Simulation summary

a-InGaZnO4 model prepared by cooling at 270 K/ps, O atom (bonded to 2 Ga and 2 Zn; 3.38 Å from the defect) at an O vacancy (charge +2; the missing O was bonded to 1 In, 1 Ga and 1 Zn; nearest metals Zn at 1.7 Å, In at 2.1 Å, Ga at 2.9 Å, Zn at 3.2 Å and Zn at 3.5 Å); HSE06 on r2SCAN geometries (remark: such values missed their lab check; a learned potential made the glass; includes a lasting rearrangement of the glass); C_Q (e²qQ/h) of ¹⁷O: -3.80 MHz